## free pair of neutral iron and selenium atoms, lowest electronic state found, relative to the separate atoms
scalar-relativistic ωB97M-V results
remark: not checked against measurements
pair potential V(r) at r = 2 Å: -2.320 eV

## free pair of neutral hydrogen and scandium atoms, lowest electronic state found, relative to the separate atoms
scalar-relativistic MP2 results
remark: not checked against measurements
pair potential V(r) at r = 0.25 Å: 362.8 eV
pair potential V(r) at r = 0.3 Å: 252.6 eV
pair potential V(r) at r = 0.35 Å: 179.3 eV
pair potential V(r) at r = 0.4 Å: 129.0 eV
pair potential V(r) at r = 0.45 Å: 94.15 eV
pair potential V(r) at r = 0.5 Å: 69.61 eV

## free pair of neutral oxygen and lanthanum atoms, lowest electronic state found, relative to the separate atoms
scalar-relativistic MP2 results
remark: not checked against measurements; less sure, as one determinant describes the pair poorly
pair potential V(r) at r = 0.3 Å: 3297.5 eV

## free pair of neutral platinum and gold atoms, lowest electronic state found, relative to the separate atoms
scalar-relativistic r²SCAN results
remark: not checked against measurements
pair potential V(r) at r = 0.45 Å: 8063.2 eV
pair potential V(r) at r = 0.5 Å: 5590.0 eV
pair potential V(r) at r = 0.6 Å: 2888.9 eV
pair potential V(r) at r = 0.7 Å: 1609.6 eV
pair potential V(r) at r = 0.8 Å: 934.7 eV
pair potential V(r) at r = 0.9 Å: 559.8 eV

## free pair of neutral boron and chlorine atoms, lowest electronic state found, relative to the separate atoms
scalar-relativistic ωB97M-V results
remark: not checked against measurements
pair potential V(r) at r = 1.3 Å: -1.163 eV
pair potential V(r) at r = 1.4 Å: -3.452 eV

## an isolated pair of neutral Si and K atoms, lowest electronic state found, relative to the separate atoms
scalar-relativistic CCSD(T) results
remark: not checked against measurements
pair potential V(r) at r = 1 Å: 83.19 eV
pair potential V(r) at r = 1.1 Å: 55.21 eV
pair potential V(r) at r = 1.2 Å: 36.79 eV
pair potential V(r) at r = 1.3 Å: 24.78 eV
pair potential V(r) at r = 1.4 Å: 17.01 eV
pair potential V(r) at r = 1.5 Å: 11.91 eV

## free pair of neutral magnesium and technetium atoms, lowest electronic state found, relative to the separate atoms
scalar-relativistic Hartree-Fock results
remark: not checked against measurements
pair potential V(r) at r = 0.2 Å: 9591.0 eV
pair potential V(r) at r = 0.25 Å: 5895.3 eV
pair potential V(r) at r = 0.3 Å: 3843.4 eV
pair potential V(r) at r = 0.35 Å: 2647.0 eV
pair potential V(r) at r = 0.4 Å: 1905.2 eV
pair potential V(r) at r = 0.45 Å: 1398.0 eV

## free pair of neutral iron and bismuth atoms, lowest electronic state found, relative to the separate atoms
scalar-relativistic LDA results
remark: not checked against measurements; lacks spin-orbit coupling, which matters here
pair potential V(r) at r = 1 Å: 191.3 eV
pair potential V(r) at r = 1.1 Å: 123.1 eV
pair potential V(r) at r = 1.2 Å: 78.67 eV
pair potential V(r) at r = 1.3 Å: 50.07 eV
pair potential V(r) at r = 1.4 Å: 31.76 eV
pair potential V(r) at r = 1.5 Å: 19.82 eV

## free pair of neutral nitrogen and krypton atoms, lowest electronic state found, relative to the separate atoms
scalar-relativistic LDA results
remark: not checked against measurements
pair potential V(r) at r = 2.6 Å: 0.023 eV
pair potential V(r) at r = 2.8 Å: -0.042 eV
pair potential V(r) at r = 3 Å: -0.059 eV
pair potential V(r) at r = 3.25 Å: -0.054 eV

## free pair of neutral helium and antimony atoms, lowest electronic state found, relative to the separate atoms
scalar-relativistic r²SCAN results
remark: not checked against measurements
pair potential V(r) at r = 0.8 Å: 58.24 eV
pair potential V(r) at r = 0.9 Å: 37.10 eV
pair potential V(r) at r = 1 Å: 23.85 eV
pair potential V(r) at r = 1.1 Å: 15.57 eV
pair potential V(r) at r = 1.2 Å: 10.40 eV
pair potential V(r) at r = 1.3 Å: 7.172 eV

## an isolated pair of neutral As and Kr atoms, lowest electronic state found, relative to the separate atoms
scalar-relativistic MP2 results
remark: not checked against measurements
pair potential V(r) at r = 1.2 Å: 68.03 eV
pair potential V(r) at r = 1.3 Å: 46.32 eV
pair potential V(r) at r = 1.4 Å: 31.62 eV
pair potential V(r) at r = 1.5 Å: 21.70 eV
pair potential V(r) at r = 1.6 Å: 15.01 eV
pair potential V(r) at r = 1.8 Å: 7.511 eV

## free pair of neutral titanium and iodine atoms, lowest electronic state found, relative to the separate atoms
scalar-relativistic LDA results
remark: not checked against measurements
pair potential V(r) at r = 0.25 Å: 11712.9 eV
pair potential V(r) at r = 0.3 Å: 7536.4 eV
pair potential V(r) at r = 0.35 Å: 5087.2 eV
pair potential V(r) at r = 0.4 Å: 3575.0 eV
pair potential V(r) at r = 0.45 Å: 2599.0 eV
pair potential V(r) at r = 0.5 Å: 1925.3 eV